compound & system & method & remark & result \\
\hline
molecular O$_2$ at an interstitial site in a-In-Ga-O (In:Ga atomic ratio 3:1) & mean over sites beside voids & DD-PBE0 & a learned potential made the glass; not checked against measurements, and a related check on crystals missed & effective correlation energy U 0.33 eV \\
N on Si's site near the interface of SiO2 on the polar faces of 4H-SiC & 0.6 Å into the 4H-SiC from interface 2, the C face, (000-1), of 4H-SiC against SiO2, at a site bonded to 4 C & TASK & one site in one model; includes a wider rearrangement of the stack; its depth differs with its charge; the same calculation in HSE06 missed its lab check & Hubbard U of the defect level, U_eff, with q = +2 as the middle charge state 0.37 eV; Hubbard U of the defect level, U_eff, with q = +1 as the middle charge state 3.02 eV \\
hydrogen interstitial near the interface between orthorhombic HfO$_2$(100) and amorphous SiO$_2$ & 1.0 Å into the amorphous SiO2 from interface 2, bonded to 1 O at charge +1, bonded to 1 Hf + 1 Si at charge -1 & HSE & one site in one model; the H stays a proton, with its electrons on the stack's own atoms; this method missed its lab check & Hubbard U of the defect level, U_eff, with q = 0 as the middle charge state -1.92 eV \\
interstitial oxygen near the interface between amorphous Al$_2$O$_3$ and the underlying amorphous InGa$_3$Zn$_2$O$_8$ & 2.2 Å into the amorphous InGa3Zn2O8 from interface 1, bonded to 1 Al + 1 In + 1 Zn at charge +2, bonded to 2 Al + 1 Ga + 1 Zn at charge -2 & HSE & one site in one model; includes a wider rearrangement of the stack; the defect moves or rebonds away from this site; not converged with the cell's size; its depth differs with its charge; this method missed its lab check & Hubbard U of the defect level, U_eff, with q = 0 as the middle charge state 1.79 eV; Hubbard U of the defect level, U_eff, with q = -1 as the middle charge state -2.10 eV \\
interstitial Si near the interface of HfO2/SiO2 on Si(001) & 2.2 Å into the amorphous SiO2 from interface 2, the first interface of SiO2 with HfO2, bonded to 4 O at charge +2, bonded to 2 O at charge 0 & HISS & one site in one model; includes a wider rearrangement of the stack; the defect moves or rebonds away from this site; not converged with the cell's size; its depth differs with its charge; the same calculation in HSE06 missed its lab check & Hubbard U of the defect level, U_eff, with q = +1 as the middle charge state -0.77 eV \\
a Ga vacancy near the interface of pseudomorphic Al0.25Ga0.75N on GaN(0001) & 6.1 Å into the Al0.25Ga0.75N from interface 2, the N face, (000-1), of GaN against Al0.25Ga0.75N, at a site bonded to 4 N & HISS & one site in one model; a broken-symmetry spin state; the same calculation in HSE06 missed its lab check & Hubbard U of the defect level, U_eff, with q = 0 as the middle charge state 0.26 eV \\
Ga-vacancy defect near the interface of a pseudomorphically strained Al$_{0.5}$Ga$_{0.5}$N epilayer on GaN(0001) & 4.2 Å into the GaN from interface 2, the N face, (000-1), of GaN against Al0.5Ga0.5N, at a site bonded to 4 N & TASK & one site in one model; the defect moves or rebonds away from this site; a broken-symmetry spin state; the same calculation in HSE06 missed its lab check & Hubbard U of the defect level, U_eff, with q = +2 as the middle charge state -0.77 eV; Hubbard U of the defect level, U_eff, with q = +1 as the middle charge state 0.39 eV \\
H interstitial near the SiO$_2$/Si(001) interface (model 2) & 1.2 Å into the Si from interface 1, bonded to 2 Si at charge +1, bonded to 1 O at charge -1 & HSE & one site in one model; the H stays a proton, with its electrons on the stack's own atoms; this method missed its lab check & Hubbard U of the defect level, U_eff, with q = 0 as the middle charge state 0.27 eV \\
interstitial H at the interface between SiO$_2$ and Si$_{0.75}$Ge$_{0.25}$(110) strained to the Si lattice & 4.3 Å into the amorphous SiO2 from interface 1, bonded to 1 Si at charge +1, bonded to 1 Si at charge -1 & TASK & one site in one model; its rebonding leaves an atom further out short of a bond; the same calculation in HSE06 missed its lab check & Hubbard U of the defect level, U_eff, with q = 0 as the middle charge state -2.70 eV \\
H interstitial near where Al$_2$O$_3$ meets the (0001) face of Al$_{0.25}$Ga$_{0.75}$N & 4.6 Å into the amorphous Al2O3 from interface 2, the N face, (000-1), of Al0.25Ga0.75N against Al2O3, bonded to 1 O at charge +1, bonded to 2 Al at charge -1 & HSE & one site in one model; its depth differs with its charge; this method missed its lab check & Hubbard U of the defect level, U_eff, with q = 0 as the middle charge state -3.49 eV \\
an As vacancy near the interface of Al2O3 on As-terminated In0.5Ga0.5As(001) & 6.8 Å into the In0.5Ga0.5As from interface 1, the upper As-terminated (001) face of In0.5Ga0.5As against Al2O3, at a site bonded to 2 Ga + 2 In & TASK & one site in one model; includes a wider rearrangement of the stack; the same calculation in HSE06 missed its lab check & Hubbard U of the defect level, U_eff, with q = -1 as the middle charge state 0.33 eV \\
germanium vacancy (V_Ge) near the interface of SiO$_2$ with (001)-oriented Si$_{0.5}$Ge$_{0.5}$ biaxially strained to match silicon & 2.0 Å into the Si0.5Ge0.5 from interface 2, at a site bonded to 1 Ge + 3 Si & r²SCAN & one site in one model; a nearby site is lower; a lower state of another sort isn't counted; the defect moves or rebonds away from this site; includes a wider rearrangement of the stack; not converged with the cell's size; the same calculation in HSE06 missed its lab check & Hubbard U of the defect level, U_eff, with q = -1 as the middle charge state -0.10 eV \\